DFT results

1. AgMnP2O8 in C2/m, monoclinic: r2SCAN+U maximum local magnetic moment 2.60 μ_B, magnetisation μ_0M 0.00 T